Relaxed structures from a DFT study of N on S's site next to a vacancy of S in MoS2 (P63/mmc); 2H polytype, at the measured lattice

They can include metastable forms, forms that only their symmetry keeps from distorting, and reference structures, such as a clean host or a free molecule. Many lattices were held, and may come from another functional. Learned potentials proposed many of the starting structures, and made any amorphous part.

A supercell with the defect (24 Mo, 1 N and 46 S atoms, net moment 1 μB), relaxed in r2SCAN:
71
Lattice="0 10.9777 0 9.507 -5.4889 0 -3.169 0 -12.324" pbc="T T T"
S 6.336 -1.82 -10.823
S -1.598 0.917 -10.789
S 1.589 0.895 -10.813
S 4.744 0.897 -10.814
S 3.166 3.643 -10.778
S 0.013 3.658 -10.802
S 6.319 3.659 -10.801
S -1.576 6.406 -10.789
S 1.631 6.425 -10.79
S 4.702 6.426 -10.79
S -0.003 9.16 -10.823
N 3.167 -1.802 -9.827
Mo 6.312 -3.648 -9.252
Mo 1.534 -0.928 -9.27
Mo 4.799 -0.926 -9.272
Mo 0.02 7.33 -9.253
Mo 0 1.83 -9.245
Mo 3.165 1.795 -9.239
Mo 6.331 1.831 -9.245
Mo -1.57 4.564 -9.244
Mo 1.581 4.571 -9.23
Mo 4.749 4.572 -9.23
Mo 3.164 7.342 -9.213
Mo -1.606 10.052 -9.243
S 6.324 -1.829 -7.686
S -1.603 0.917 -7.704
S 1.577 0.856 -7.694
S 4.756 0.856 -7.695
S 0.003 3.65 -7.681
S 3.166 3.635 -7.692
S 6.329 3.65 -7.681
S -1.571 6.406 -7.704
S 1.602 6.431 -7.679
S 4.729 6.432 -7.679
S 0.009 9.148 -7.685
S 6.338 -3.655 -4.638
S 1.59 -0.913 -4.634
S 4.749 -0.912 -4.637
S 7.926 -0.908 -4.638
S 0.001 1.835 -4.636
S 3.17 1.833 -4.637
S 6.34 1.834 -4.636
S 1.586 4.581 -4.635
S 4.755 4.581 -4.636
S 7.924 4.579 -4.636
S 0.003 7.325 -4.634
S 3.17 7.33 -4.631
Mo 7.923 -4.568 -3.083
Mo 3.172 -1.823 -3.073
Mo 6.34 -1.824 -3.089
Mo 1.586 0.92 -3.082
Mo 4.756 0.919 -3.082
Mo 7.925 0.92 -3.082
Mo 0.001 3.665 -3.082
Mo 3.171 3.664 -3.083
Mo 6.34 3.664 -3.083
Mo 1.588 6.41 -3.08
Mo 4.756 6.411 -3.081
Mo 0.002 9.154 -3.081
S 6.34 -3.648 -1.529
S 1.584 -0.908 -1.526
S 4.762 -0.911 -1.526
S 7.92 -0.912 -1.529
S 0 1.835 -1.529
S 3.17 1.835 -1.53
S 6.339 1.834 -1.529
S 1.586 4.578 -1.529
S 4.755 4.579 -1.53
S 7.922 4.58 -1.529
S 0.001 7.324 -1.527
S 3.172 7.322 -1.523

A supercell with the defect (24 Mo, 1 N and 46 S atoms, net moment 1 μB), relaxed in HSE06:
71
Lattice="0 10.9777 0 9.507 -5.4889 0 -3.169 0 -12.324" pbc="T T T"
S 6.341 -1.818 -10.806
S -1.602 0.917 -10.772
S 1.588 0.902 -10.797
S 4.743 0.903 -10.797
S 3.165 3.643 -10.762
S 0.014 3.657 -10.785
S 6.317 3.658 -10.785
S -1.575 6.407 -10.773
S 1.633 6.422 -10.772
S 4.698 6.423 -10.771
S -0.011 9.161 -10.805
N 3.165 -1.794 -9.806
Mo 6.31 -3.65 -9.25
Mo 1.531 -0.926 -9.271
Mo 4.799 -0.925 -9.273
Mo 0.02 7.328 -9.252
Mo -0.004 1.831 -9.245
Mo 3.164 1.8 -9.237
Mo 6.333 1.832 -9.245
Mo -1.567 4.566 -9.243
Mo 1.582 4.57 -9.229
Mo 4.747 4.57 -9.229
Mo 3.164 7.345 -9.214
Mo -1.61 10.054 -9.242
S 6.329 -1.827 -7.703
S -1.605 0.917 -7.719
S 1.57 0.862 -7.709
S 4.76 0.861 -7.71
S 0.002 3.65 -7.696
S 3.165 3.636 -7.705
S 6.328 3.65 -7.696
S -1.57 6.406 -7.72
S 1.601 6.427 -7.696
S 4.728 6.428 -7.696
S 0.002 9.15 -7.702
S 6.339 -3.656 -4.623
S 1.591 -0.913 -4.62
S 4.75 -0.912 -4.622
S 7.927 -0.909 -4.623
S 0.002 1.834 -4.621
S 3.171 1.832 -4.622
S 6.341 1.833 -4.621
S 1.587 4.58 -4.62
S 4.756 4.579 -4.621
S 7.925 4.578 -4.621
S 0.004 7.323 -4.62
S 3.171 7.328 -4.618
Mo 7.924 -4.569 -3.084
Mo 3.173 -1.825 -3.076
Mo 6.341 -1.825 -3.089
Mo 1.587 0.918 -3.084
Mo 4.757 0.918 -3.084
Mo 7.926 0.919 -3.083
Mo 0.002 3.664 -3.083
Mo 3.172 3.663 -3.084
Mo 6.341 3.663 -3.084
Mo 1.588 6.409 -3.082
Mo 4.757 6.409 -3.083
Mo 0.003 9.153 -3.083
S 6.341 -3.65 -1.547
S 1.585 -0.909 -1.544
S 4.762 -0.912 -1.544
S 7.921 -0.912 -1.547
S 0.001 1.834 -1.546
S 3.171 1.833 -1.547
S 6.34 1.833 -1.547
S 1.587 4.578 -1.546
S 4.756 4.578 -1.547
S 7.924 4.578 -1.547
S 0.002 7.323 -1.546
S 3.173 7.322 -1.542

A supercell with the defect (24 Mo, 1 N and 46 S atoms, net moment 1 μB), relaxed in PBEsol:
71
Lattice="0 10.9777 0 9.507 -5.4889 0 -3.169 0 -12.324" pbc="T T T"
S 6.339 -1.821 -10.82
S -1.599 0.913 -10.788
S 1.582 0.89 -10.806
S 4.747 0.892 -10.806
S 3.164 3.635 -10.772
S 0.013 3.654 -10.801
S 6.316 3.655 -10.8
S -1.58 6.403 -10.789
S 1.63 6.415 -10.783
S 4.699 6.417 -10.783
S -0.01 9.158 -10.819
N 3.165 -1.809 -9.824
Mo 6.312 -3.651 -9.255
Mo 1.53 -0.935 -9.266
Mo 4.799 -0.933 -9.269
Mo 0.016 7.327 -9.256
Mo -0.003 1.828 -9.246
Mo 3.163 1.788 -9.236
Mo 6.331 1.829 -9.246
Mo -1.57 4.561 -9.245
Mo 1.578 4.566 -9.229
Mo 4.748 4.567 -9.229
Mo 3.162 7.338 -9.205
Mo -1.61 10.049 -9.244
S 6.33 -1.833 -7.691
S -1.606 0.914 -7.709
S 1.568 0.856 -7.699
S 4.761 0.855 -7.7
S 0 3.645 -7.683
S 3.164 3.629 -7.695
S 6.328 3.646 -7.683
S -1.571 6.403 -7.709
S 1.594 6.422 -7.682
S 4.733 6.423 -7.682
S -0.001 9.143 -7.69
S 6.339 -3.651 -4.636
S 1.59 -0.907 -4.629
S 4.751 -0.906 -4.633
S 7.928 -0.904 -4.637
S 0.004 1.839 -4.634
S 3.172 1.837 -4.634
S 6.341 1.839 -4.634
S 1.588 4.586 -4.633
S 4.756 4.585 -4.634
S 7.926 4.583 -4.634
S 0.006 7.33 -4.631
S 3.172 7.332 -4.627
Mo 7.925 -4.564 -3.085
Mo 3.174 -1.819 -3.074
Mo 6.342 -1.819 -3.09
Mo 1.588 0.925 -3.082
Mo 4.758 0.924 -3.083
Mo 7.928 0.924 -3.084
Mo 0.004 3.669 -3.084
Mo 3.173 3.669 -3.084
Mo 6.342 3.669 -3.084
Mo 1.589 6.415 -3.079
Mo 4.758 6.414 -3.082
Mo 0.004 9.158 -3.081
S 6.343 -3.646 -1.536
S 1.585 -0.904 -1.528
S 4.763 -0.905 -1.532
S 7.924 -0.906 -1.536
S 0 1.84 -1.533
S 3.173 1.84 -1.533
S 6.342 1.838 -1.533
S 1.588 4.582 -1.532
S 4.757 4.583 -1.534
S 7.924 4.585 -1.533
S 0.002 7.328 -1.531
S 3.174 7.327 -1.526

A supercell with the defect (24 Mo, 1 N and 46 S atoms, net moment 1 μB), relaxed in RPBE:
71
Lattice="0 10.9777 0 9.507 -5.4889 0 -3.169 0 -12.324" pbc="T T T"
S 6.338 -1.822 -10.837
S -1.596 0.913 -10.801
S 1.586 0.891 -10.825
S 4.746 0.892 -10.825
S 3.166 3.639 -10.787
S 0.013 3.656 -10.813
S 6.319 3.656 -10.812
S -1.58 6.402 -10.801
S 1.63 6.42 -10.801
S 4.702 6.421 -10.802
S -0.006 9.157 -10.836
N 3.166 -1.808 -9.861
Mo 6.313 -3.651 -9.253
Mo 1.533 -0.935 -9.271
Mo 4.798 -0.933 -9.274
Mo 0.018 7.327 -9.254
Mo 0.001 1.827 -9.244
Mo 3.165 1.789 -9.238
Mo 6.33 1.827 -9.244
Mo -1.572 4.56 -9.242
Mo 1.58 4.57 -9.228
Mo 4.749 4.57 -9.228
Mo 3.164 7.341 -9.211
Mo -1.605 10.048 -9.241
S 6.322 -1.834 -7.673
S 1.577 0.85 -7.682
S 4.755 0.849 -7.683
S -1.603 0.914 -7.691
S 0.002 3.646 -7.666
S 3.166 3.631 -7.679
S 6.329 3.647 -7.666
S -1.572 6.403 -7.691
S 1.6 6.43 -7.664
S 4.73 6.432 -7.665
S 0.01 9.143 -7.671
S 4.75 -0.909 -4.651
S 6.339 -3.651 -4.65
S 1.592 -0.91 -4.65
S 7.926 -0.905 -4.649
S 0.001 1.838 -4.648
S 3.171 1.837 -4.65
S 6.34 1.837 -4.648
S 1.586 4.585 -4.648
S 4.755 4.585 -4.648
S 7.924 4.583 -4.648
S 0.003 7.328 -4.647
S 3.171 7.334 -4.647
Mo 7.923 -4.564 -3.082
Mo 3.173 -1.82 -3.075
Mo 6.34 -1.82 -3.087
Mo 1.587 0.923 -3.083
Mo 4.756 0.921 -3.082
Mo 7.926 0.923 -3.081
Mo 0.001 3.669 -3.081
Mo 3.171 3.668 -3.083
Mo 6.34 3.668 -3.083
Mo 1.588 6.415 -3.08
Mo 4.757 6.415 -3.081
Mo 0.003 9.158 -3.082
S 6.34 -3.644 -1.514
S 1.585 -0.905 -1.514
S 4.762 -0.908 -1.512
S 7.92 -0.909 -1.514
S 0.001 1.838 -1.515
S 3.171 1.838 -1.517
S 6.339 1.837 -1.516
S 1.587 4.583 -1.516
S 4.755 4.583 -1.517
S 7.923 4.583 -1.516
S 0.002 7.328 -1.515
S 3.173 7.327 -1.511
